Computed values

With GGA-PBE, we obtain for ThMnCuGe2 (No. 131) a volume of 18.1 Å³ per atom. Calculations on ZnMn3O4 (No. 4) with r²SCAN yield a shear modulus of 26 GPa and a Young's modulus of 73 GPa. Calculations on Mg2MnCuSi2 (P4/nmm) with r²SCAN yield a largest atomic moment of 3.21 μB, a magnetisation of 0.00 T, a size of the spin polarisation at Fermi level of 0.0 % and a lead of parallel spins over the best other order of -24 meV per magnetic atom. With r²SCAN+rVV10, we obtain for silver chromium disulfide (AgCrS2) (No. 160) a density of 5.15 g/cm³, an energy above competing phases of -30 meV/atom and a cohesive energy of 4.00 eV/atom. With PBE linear response, Monte Carlo, we obtain for Ba3Re2O7 (I4/mmm) (transition: Néel) a Néel temperature by linear response of 728 K. Calculations on lanthanum copper oxide (La2CuO4) (No. 129) with r²SCAN yield an energy of formation of -2.86 eV per atom. With r²SCAN, we obtain for ZrNbB4 (No. 191) a net moment of 0.00 μB per atom. With GGA-PBE, we obtain for FeHfO3 (No. 148) an energy of formation of -2.31 eV per atom. In the lab, LiGaGe (P63mc) shows a density of 4.84 g/cm³ (hexagonal, from lattice constants). Calculations on LiGaGe (No. 186) with r²SCAN yield a density of 4.85 g/cm³, an energy above competing phases of 9 meV/atom and a cohesive energy of 3.08 eV/atom. Calculations on Na2NiPdF6 (No. 146) with r²SCAN+U yield a volume of 12.7 Å³ per atom. Calculations on RaBa2Cl6 (Immm) with r²SCAN yield an electronic permittivity by r2SCAN of 2.76. With GGA-PBE, we obtain for YTiSi (No. 129) an energy of formation of -0.68 eV per atom. With r²SCAN, we obtain for NaSn2BS6 (No. 122) a volume of 24.3 Å³ per atom. Calculations on ScRe3OsSi2 (No. 38) with PBEsol, at 300 K with vibrations yield a volume at 300 K with vibrations by PBEsol of 15.32 Å³ per atom. With r²SCAN+rVV10, we obtain for ordered Zr3Hg0.5Cd0.5 (No. 123) an energy above competing phases of 50 meV/atom and a states at Fermi level of 0.95 per eV per atom. With r²SCAN+U, we obtain for Mn2OF3 (P-1) a density of 4.56 g/cm³ and an energy above competing phases of 85 meV/atom.